First-principles data

* O_N at the 180° (21$\bar{3}$0) domain wall in wurtzite AlN, IDB*-type domain wall, kink period 2½ cells, stepping by propagation of existing kinks, biaxially strained -2% normal to the polar direction, charge +1, one defect for every 81 Å² of wall: HSE06 on r2SCAN+rVV10 geometries (remark: not checked against measurements; uncorrected for its images' field, which can attract the wall) energy of attraction between the defect and the domain wall (negative if they repel) 0.166 eV, defect energy offset between the two domains, magnitude 0.000 eV